First-principles data

TiSn3O8 in P3m1
functional: hybrid DFT (HSE06)
remark: doubtful: it includes the strain energy of another functional's geometry
alloy formation enthalpy from the P63/mmc parent compounds TiO2 and SnO2: -11.91 meV atom⁻¹

TiSnO4 in #186
functional: MACE-MPA-0 (machine-learned potential)
remark: doubtful: the cell and its end members may not have kept one structure
alloy formation enthalpy from the P63/mmc parent compounds TiO2 and SnO2: -53.81 meV atom⁻¹